First-principles data

formula	symmetry	method	result
Hf2NiSn intermetallic	P2_1/m	DFT (r2SCAN)	nearest neighbours (Ni–Sn) 2.61 Å; nearest neighbours (Hf–Ni) 2.64 Å
C16H15N3O4	P-1	r2SCAN+rVV10	mean Bader charge (C) 0.24 e; mean Bader charge (H) 0.13 e; mean Bader charge (O) -0.88 e; mean Bader charge (N) -0.78 e
Zr2PdSb	P21/m	DFT (r2SCAN)	mean interband ε2 from 800 to 2500 nm 33
C16H8Cl2CuN2O4	P2_1	r2SCAN+rVV10	field gradient Vzz (Cu) -3.56 ×10²¹ V/m²; field gradient's asymmetry (Cu) 0.61; quadrupole coupling size (Cu) 19.0 MHz; highest NQR line (Cu) 10.1 MHz